First-principles data

Formula  Symmetry  Functional  Calculated direct QP gap (G₀W₀+SOC) [eV]  Lowest direct bandgap relative to the fundamental bandgap (one-shot GW with spin-orbit interaction) [eV]
monoclinic NbLuSr<sub>2</sub>O<sub>6</sub>  P2<sub>1</sub>/c, #14  G₀W₀@r2SCAN (with r2SCAN's spin-orbit coupling added)  5.21  0.10
NaBiSe2  Fd-3m  G₀W₀@r2SCAN (with r2SCAN's spin-orbit coupling added)  1.85  0.23